Simulation summary

With r2SCAN+U, we obtain for KLaMnWO6 (space group P21) an occupation n_3d per Mn atom of 5.1, an occupied Mn 3d band center relative to the valence band maximum of -2.18 eV, an occupation n_5d per W atom of 3.0, an occupied W 5d band center relative to the valence band maximum of -5.30 eV, an occupation n_2p per O atom of 4.9 and an occupied O 2p band center relative to the valence band maximum of -3.36 eV.
With DFT-r2SCAN, we obtain for Hf5Ru6Sn (space group Immm) an occupation n_5d per Hf atom of 2.8, an E_F-referenced center of mass of the occupied Hf 5d partial DOS of -3.19 eV, an occupation n_4d per Ru atom of 7.4, an E_F-referenced center of mass of the occupied Ru 4d partial DOS of -2.88 eV, an occupation n_5s per Sn atom of 1.2 and an E_F-referenced center of mass of the occupied Sn 5s partial DOS of -9.00 eV.
With DFT-r2SCAN, we obtain for Rh₃ZnIn₂ intermetallic (space group P4/mmm) an occupation n_5p per In atom of 2.1 and an E_F-referenced center of mass of the occupied In 5p partial DOS of -4.11 eV.
With r2SCAN+rVV10, we obtain for NaCeTe2 (space group R-3m) an occupation n_5d per Ce atom of 1.8, an occupation n_4f per Ce atom of 1.2, an occupied Ce 4f band center relative to the valence band maximum of -0.17 eV, an occupation n_5s per Te atom of 1.7, an occupied Te 5s band center relative to the valence band maximum of -10.55 eV and an occupation n_5p per Te atom of 4.7.
With r2SCAN+rVV10, we obtain for SnHg₃Te₂F₆ (space group P3̄m1) an occupation n_5s per Te atom of 1.9, an occupied Te 5s band center relative to the valence band maximum of -10.15 eV, an occupation n_5p per Te atom of 4.3, an occupied Te 5p band center relative to the valence band maximum of -1.42 eV, an occupation n_2p per F atom of 5.7 and an occupied F 2p band center relative to the valence band maximum of -2.47 eV.
With DFT-r2SCAN, we obtain for Ca₅MgAu₆ intermetallic (space group Immm) an occupation n_5d per Au atom of 9.8 and an E_F-referenced center of mass of the occupied Au 5d partial DOS of -4.76 eV.
With r2SCAN+rVV10, we obtain for C₁₈H₁₇NO (space group P1̄) an occupation n_2p per C atom of 2.8, an occupied C 2p band center relative to the valence band maximum of -4.67 eV, an occupation n_1s per H atom of 0.7, an occupied H 1s band center relative to the valence band maximum of -5.48 eV, an occupation n_2p per O atom of 4.6 and an occupied O 2p band center relative to the valence band maximum of -2.99 eV.
With DFT-r2SCAN, we obtain for Ba₃Au₈Ga₃ intermetallic (space group C2/m) an occupation n_5p per Ba atom of 6.0, an E_F-referenced center of mass of the occupied Ba 5p partial DOS of -13.69 eV, an occupation n_5d per Au atom of 9.7, an E_F-referenced center of mass of the occupied Au 5d partial DOS of -4.63 eV, an occupation n_4s per Ga atom of 1.5 and an E_F-referenced center of mass of the occupied Ga 4s partial DOS of -6.24 eV.
Calculations on Tl₃Bi₂I₉ (thallium bismuth iodide) (space group P2₁/c) with r2SCAN+rVV10 yield an occupation n_5p per I atom of 5.2 and an occupied I 5p band center relative to the valence band maximum of -1.38 eV.
With r2SCAN+rVV10, we obtain for C₂₀H₂₄Cd₂Cl₄N₂O₄ (space group P1̄) an occupation n_2p per N atom of 3.2, an occupied N 2p band center relative to the valence band maximum of -7.67 eV, an occupation n_1s per H atom of 0.6, an occupied H 1s band center relative to the valence band maximum of -5.93 eV, an occupation n_4d per Cd atom of 10 and an occupied Cd 4d band center relative to the valence band maximum of -7.24 eV.
Calculations on TbHoZn2As2O2 (space group P4mm) with DFT-r2SCAN yield an occupation n_4s per As atom of 1.7, an occupied As 4s band center relative to the valence band maximum of -10.89 eV, an occupation n_4p per As atom of 4.5, an occupied As 4p band center relative to the valence band maximum of -2.77 eV, an occupation n_2p per O atom of 4.9 and an occupied O 2p band center relative to the valence band maximum of -4.42 eV.
With DFT-r2SCAN, we obtain for CaAcMg₂ intermetallic (space group Fm3̄m) an occupation n_6d per Ac atom of 3.4, an E_F-referenced center of mass of the occupied Ac 6d partial DOS of -1.17 eV, an occupation n_5f per Ac atom of 0.3 and an E_F-referenced center of mass of the occupied Ac 5f partial DOS of -0.83 eV.
Calculations on HfV₂Pd₉ intermetallic (space group I4/mmm) with DFT-r2SCAN yield an occupation n_5d per Hf atom of 2.7, an E_F-referenced center of mass of the occupied Hf 5d partial DOS of -3.11 eV, an occupation n_3d per V atom of 3.6, an E_F-referenced center of mass of the occupied V 3d partial DOS of -1.93 eV, an occupation n_4d per Pd atom of 9.3 and an E_F-referenced center of mass of the occupied Pd 4d partial DOS of -3.10 eV.
Calculations on V₄Zr₂Ge₃C₃ (space group C2/c) with DFT-r2SCAN yield an occupation n_4d per Zr atom of 3.0, an occupation n_3d per V atom of 3.9, an E_F-referenced center of mass of the occupied V 3d partial DOS of -2.58 eV, an occupation n_4s per Ge atom of 1.4, an E_F-referenced center of mass of the occupied Ge 4s partial DOS of -9.10 eV and an occupation n_4p per Ge atom of 2.9.
With DFT-r2SCAN, we obtain for BaAlSi (barium aluminum silicide) (space group Pnma) an occupation n_5p per Ba atom of 6.0, an E_F-referenced center of mass of the occupied Ba 5p partial DOS of -13.95 eV, an occupation n_3p per Al atom of 2.3, an E_F-referenced center of mass of the occupied Al 3p partial DOS of -3.46 eV, an occupation n_3p per Si atom of 3.5 and an E_F-referenced center of mass of the occupied Si 3p partial DOS of -2.52 eV.
With DFT-r2SCAN, we obtain for Y₂Pd₆P₃ (yttrium palladium phosphide) (space group P6̄2m) an occupation n_4d per Y atom of 2.0, an E_F-referenced center of mass of the occupied Y 4d partial DOS of -3.18 eV, an occupation n_4d per Pd atom of 9.2, an E_F-referenced center of mass of the occupied Pd 4d partial DOS of -3.69 eV, an occupation n_3p per P atom of 3.7 and an E_F-referenced center of mass of the occupied P 3p partial DOS of -4.75 eV.
Calculations on Cs2TlMo3F12 (space group C2/m) with r2SCAN+U yield an occupation n_4d per Mo atom of 3.8, an occupied Mo 4d band center relative to the valence band maximum of -2.78 eV, an occupation n_2p per F atom of 5.6 and an occupied F 2p band center relative to the valence band maximum of -4.55 eV.
Calculations on Ba₆P₂SBr₂ (space group C2/m) with r2SCAN+rVV10 yield an occupation n_5p per Ba atom of 6.0, an E_F-referenced center of mass of the occupied Ba 5p partial DOS of -14.52 eV, an occupation n_3p per P atom of 5.0, an E_F-referenced center of mass of the occupied P 3p partial DOS of -2.14 eV, an occupation n_3p per S atom of 5.5 and an E_F-referenced center of mass of the occupied S 3p partial DOS of -3.86 eV.
With r2SCAN+rVV10, we obtain for C₁₀H₁₅ClN₄O₂S (space group P1̄) an occupation n_2p per C atom of 2.6, an occupied C 2p band center relative to the valence band maximum of -5.70 eV, an occupation n_1s per H atom of 0.6, an occupied H 1s band center relative to the valence band maximum of -6.14 eV, an occupation n_2p per O atom of 4.6 and an occupied O 2p band center relative to the valence band maximum of -4.80 eV.
Calculations on Sc₂Mn₃Si₄ (scandium manganese silicide) (space group P2₁/c) with DFT-r2SCAN yield an occupation n_3d per Sc atom of 2.1, an E_F-referenced center of mass of the occupied Sc 3d partial DOS of -2.36 eV, an occupation n_3d per Mn atom of 5.9, an E_F-referenced center of mass of the occupied Mn 3d partial DOS of -2.50 eV, an occupation n_3p per Si atom of 3.1 and an E_F-referenced center of mass of the occupied Si 3p partial DOS of -3.66 eV.
Calculations on GdMoO5 (space group P21/c) with DFT-r2SCAN yield an occupation n_2p per O atom of 4.7 and an occupied O 2p band center relative to the valence band maximum of -3.42 eV.
With r2SCAN+rVV10, we obtain for AgY₄TeSe₂ (space group P2/m) an occupation n_5p per Te atom of 4.5, an E_F-referenced center of mass of the occupied Te 5p partial DOS of -4.31 eV, an occupation n_4p per Se atom of 4.6 and an E_F-referenced center of mass of the occupied Se 4p partial DOS of -4.97 eV.
With r2SCAN+rVV10, we obtain for C6H6O5S (space group P21/c) an occupation n_2p per C atom of 2.5, an occupied C 2p band center relative to the valence band maximum of -5.07 eV, an occupation n_1s per H atom of 0.6, an occupied H 1s band center relative to the valence band maximum of -6.50 eV, an occupation n_2p per O atom of 4.7 and an occupied O 2p band center relative to the valence band maximum of -3.75 eV.
With r2SCAN+rVV10, we obtain for In3Sn2GeTe6 (space group C2/m) an occupation n_5s per In atom of 1.5, an E_F-referenced center of mass of the occupied In 5s partial DOS of -4.63 eV, an occupation n_5p per In atom of 1.6, an occupation n_5s per Sn atom of 1.8, an E_F-referenced center of mass of the occupied Sn 5s partial DOS of -6.37 eV and an occupation n_5p per Sn atom of 2.0.
With DFT-r2SCAN, we obtain for Y₂Ir₃CuGe₄ (yttrium iridium copper germanide) (space group P4̄m2) an occupation n_4d per Y atom of 2.0, an E_F-referenced center of mass of the occupied Y 4d partial DOS of -2.69 eV, an occupation n_5d per Ir atom of 8.1, an E_F-referenced center of mass of the occupied Ir 5d partial DOS of -3.10 eV, an occupation n_3d per Cu atom of 9.7 and an E_F-referenced center of mass of the occupied Cu 3d partial DOS of -3.43 eV.
Calculations on TiMoGe (titanium molybdenum germanide) (space group Pnma) with DFT-r2SCAN yield an occupation n_3d per Ti atom of 2.9, an E_F-referenced center of mass of the occupied Ti 3d partial DOS of -2.03 eV, an occupation n_4d per Mo atom of 5.4, an E_F-referenced center of mass of the occupied Mo 4d partial DOS of -2.76 eV, an occupation n_4s per Ge atom of 1.3 and an E_F-referenced center of mass of the occupied Ge 4s partial DOS of -9.80 eV.
With DFT-r2SCAN, we obtain for WRb₂As₂O₉ (space group P1̄) an occupation n_4p per Rb atom of 6.0, an occupied Rb 4p band center relative to the valence band maximum of -7.87 eV, an occupation n_5d per W atom of 3.1, an occupied W 5d band center relative to the valence band maximum of -3.69 eV, an occupation n_4s per As atom of 0.5 and an occupied As 4s band center relative to the valence band maximum of -8.33 eV.
Calculations on Sc2Ni9In (space group R-3m) with DFT-r2SCAN yield an occupation n_3d per Sc atom of 1.9, an E_F-referenced center of mass of the occupied Sc 3d partial DOS of -2.49 eV, an occupation n_3d per Ni atom of 8.9, an E_F-referenced center of mass of the occupied Ni 3d partial DOS of -2.06 eV, an occupation n_5s per In atom of 1.3 and an E_F-referenced center of mass of the occupied In 5s partial DOS of -6.47 eV.
With DFT-r2SCAN, we obtain for Ti4VS8 (space group R-3m) an occupation n_3d per Ti atom of 2.7, an E_F-referenced center of mass of the occupied Ti 3d partial DOS of -3.54 eV, an occupation n_3d per V atom of 3.8, an E_F-referenced center of mass of the occupied V 3d partial DOS of -1.99 eV, an occupation n_3p per S atom of 4.6 and an E_F-referenced center of mass of the occupied S 3p partial DOS of -3.92 eV.
With DFT-r2SCAN, we obtain for MgIn₃Ga₄ intermetallic (space group C2/m) an occupation n_4p per Ga atom of 2.0 and an E_F-referenced center of mass of the occupied Ga 4p partial DOS of -3.68 eV.
Calculations on C₂₀H₃₄N₂NiO₁₀ (space group P1̄) with r2SCAN+rVV10 yield an occupation n_2p per C atom of 2.7, an occupied C 2p band center relative to the valence band maximum of -5.78 eV, an occupation n_2p per O atom of 4.7 and an occupied O 2p band center relative to the valence band maximum of -4.36 eV.
With r2SCAN+rVV10, we obtain for C₇H₉FN₂O₂ (space group P1̄) an occupation n_2p per C atom of 2.6, an occupied C 2p band center relative to the valence band maximum of -5.25 eV, an occupation n_1s per H atom of 0.7, an occupied H 1s band center relative to the valence band maximum of -5.24 eV, an occupation n_2p per O atom of 4.4 and an occupied O 2p band center relative to the valence band maximum of -3.86 eV.